According to harmonic transition-state theory on r²SCAN+rVV10//rev-vdW-DF2, the reaction NH3* → NH2* + H* on Rh(211) precovered with 1.7 (EtCp) per nm² (1.78 nm² cell) (remark: the same calculation in rev-vdW-DF2 missed its lab check on clean surfaces' barriers; the slab's lower magnetic state isn't used) has a lg(k_fwd/s⁻¹) at 200 °C of 4.1, a lg(k_fwd/s⁻¹) at 300 °C of 5.5, a lg(k_fwd/s⁻¹) at 400 °C of 6.5 and a log10 of the backward rate constant in site⁻¹ s⁻¹ at 300 °C and unit coverages of 0.9.